Calculated properties

Formula	Case	Method	Remark	Result
amorphous Al2O3 with 7.2 OH/nm²	MoCl5 adsorbed on a full inhibitor layer of iodoethane (bound by EtI + H* → C2H5* + HI; 4.5 per nm²), less one molecule per cell,, surface cell area 1.11 nm², p = 10 Pa	transition-state theory on r²SCAN+rVV10	not checked against measurements; a better pose may have been missed; one patch of a glass that a learned potential made; the slab has a lower form; with estimated vibrations	log10(equilibrium coverage) of the molecularly adsorbed species at 400 °C, as a fraction of sites and with reactions neglected -8.1
Ni(CH2CHCH2)Cp adsorbed on Al/Ni-terminated NiAl(110)	-	rev-vdW-DF2	this method missed its lab check	formation energy (against Ni(CH2CHCH2)Cp(g)) -0.60 eV; formation energy w.r.t. Ni(s) + CH4(g) + H2(g) 9.20 eV
Nb–Xe pair (neutral atoms, isolated)	lowest state identified, atoms colliding head-on, vs. initial relative kinetic energy	scalar-relativistic CCSD(T)	not checked against measurements	minimum interatomic separation R_min in a collision at 1000 eV 0.711 Å; minimum interatomic separation R_min in a collision at 3000 eV 0.508 Å
the gas-phase ion-pair formation e⁻ + Ti(NH2)2 → Ti(NH2)⁺ + NH2⁻ + e⁻	-	CCSD(T)//ωB97X-D3(BJ)	not checked against measurements	thermodynamic threshold (T = 0 K) 9.77 eV
one adsorbed silver atom at a step with a triangular microfacet (B type) on the (111) surface of copper	-	transition-state theory on RPBE with r²SCAN+rVV10's prefactor	the same calculation in r2SCAN+rVV10 missed its lab check on barriers; only a scale, as the barrier is under 3 kT	on-terrace surface-diffusion hopping rate per path at 25 °C 2.8e+11 s⁻¹; on-terrace surface-diffusion hopping rate per path at 100 °C 3.7e+11 s⁻¹; on-terrace surface-diffusion hopping rate per path at 250 °C 5.2e+11 s⁻¹; on-terrace surface-diffusion hopping rate per path at 400 °C 6.3e+11 s⁻¹
step ZnF(ad) + H(ad) → HF(ad) + Zn(ad) on the Ir (111) facet	-	rev-vdW-DF2	this method missed its lab check; the saddle is only one stage's, and another may be higher; DFT didn't follow the whole path; the top lies below the separated reactants or products	ΔE‡ from the separately adsorbed reactants 0.76 eV
aqueous equilibrium [Bi(NH3)2(H2O)6]³⁺ ⇌ [Bi(NH3)2(OH)(H2O)3]²⁺ + 2 H2O + H⁺	-	PBE0-D3(BJ)/SMD//B3LYP-D4 with no outer waters and a literature proton hydration energy	the same calculation in ωB97M-V/SMD missed its lab check; the method's mean absolute error on like measurements is 4.1 log units	pKa (25 °C) -2.4
a-SiO2 on a-InGaZnO4	O atom (bonded to 1 Ga at 1.86 Å and 2 In at 2.15 to 2.34 Å; 2.8 Å from the defect's centre; 1.6 Å into the amorphous InGaZnO4 from the interface) at an O vacancy with added H (charge +1; 0.4 Å into the amorphous SiO2 from the interface) in a stack	PBEsol ΔSCF on HSE06 geometries	atoms' shifts narrowly missed their lab check; one small model of the interface	O 1s BE shift (reference: mean peak position inside the amorphous InGaZnO4, defect absent) 0.11 eV; O 1s initial-state shift with respect to the average binding energy in the interior of the amorphous InGaZnO4 without the defect 0.19 eV; final-state contribution to the O 1s core-level shift relative to the mean line inside defect-free amorphous InGaZnO4 -0.08 eV
Mg–Ba pair (neutral atoms, isolated)	lowest state identified, atoms colliding head-on, vs. initial relative kinetic energy	scalar-relativistic ωB97M-V	not checked against measurements	minimum interatomic separation R_min in a collision at 1000 eV 0.541 Å; minimum interatomic separation R_min in a collision at 3000 eV 0.3623 Å
Al/Mo co-doped tetragonal ZrO2 (P42/nmc) with 12.5% Al and 6.25% Mo on the cation sites	stress-free, Zr26Al4Mo2O64 SQS supercell, one configuration	r²SCAN+rVV10	not checked against measurements; the tetragonal cell is distorted, and is tetragonal only on average	average high-frequency dielectric constant ε∞ 5.01
a-Al2O3 on a-In3GaZn2O8	O atom (bonded to 1 Ga at 1.88 Å, 2 Zn at 1.95 to 2.05 Å and 1 In at 2.31 Å; 5.3 Å from the defect's centre; 6.9 Å into the amorphous In3GaZn2O8 from the interface) at an O vacancy with added 2 F (charge 0; 6.6 Å into the amorphous In3GaZn2O8 from the interface) in a stack	PBEsol ΔSCF on HSE06 geometries	atoms' shifts narrowly missed their lab check; one small model of the interface; includes a wider rearrangement of the stack	change in the same atom's O 1s binding energy on introducing the defect 0.65 eV; initial-state contribution to the O 1s core-level shift relative to the same atom without the defect 0.81 eV; final-state (screening) contribution to the O 1s binding energy shift relative to the same atom in the defect-free structure -0.16 eV
low-density non-crystalline InGaZnO4 (mass density 4.75 g/cm³)	Zn atom (bonded to 4 O; 3.84 Å from the defect) at an O vacancy holding two H (charge +2; as one H on metal and a hydroxyl; the missing O was bonded to 2 In and 1 Ga; nearest metals Ga at 1.7 Å, In at 2.0 Å, In at 2.4 Å, Ga at 3.3 Å and Zn at 3.8 Å)	HSE06 on r²SCAN geometries	such values missed their lab check; a learned potential made the glass	⁶⁷Zn quadrupolar coupling constant C_Q -30.2 MHz
Si(100)-(2×1) with the dangling bond of each dimer atom saturated by H	band of the rock of CH3 bonded to C (mixed with the C-C stretch of CH2 bonded to C and Si; C-C stretch of CH3 bonded to C; the higher in wavenumber of 2 such; one mode per cell) at the reacting site after the step Si-H* + Si(nPr)(OMe)3 → Si-Si(nPr)(OMe)2* + MeOH, cell area 1.2 nm²	rev-vdW-DF2	not checked against measurements; the product may have lower forms	IR intensity per cell with the field normal to the surface 1.6 km/mol
Ni–Hf pair (neutral atoms, isolated)	zero of energy at infinitely separated atoms, lowest electronic state obtained	scalar-relativistic LDA	not checked against measurements; lacks spin-orbit coupling, which matters here	potential energy of interaction with the atoms 1.6 Å apart 0.370 eV; potential energy of interaction with the atoms 1.8 Å apart -3.610 eV; potential energy of interaction with the atoms 2 Å apart -4.840 eV
As–Xe pair (neutral atoms, isolated)	zero of energy at infinitely separated atoms, lowest electronic state obtained	scalar-relativistic PBE0	not checked against measurements	potential energy of interaction with the atoms 1.3 Å apart 68.21 eV; potential energy of interaction with the atoms 1.4 Å apart 47.38 eV; potential energy of interaction with the atoms 1.5 Å apart 32.87 eV; potential energy of interaction with the atoms 1.6 Å apart 22.76 eV; potential energy of interaction with the atoms 1.8 Å apart 10.92 eV; potential energy of interaction with the atoms 2 Å apart 5.367 eV
conversion of adsorbed MoO2(NH)Cl2 to adsorbed MoO2(HCl)NCl on Mo/N-terminated β-Mo2N(001)	-	optB88-vdW//rev-vdW-DF2	this method puts whole depositions too far uphill	reaction energy with each species adsorbed separately 1.27 eV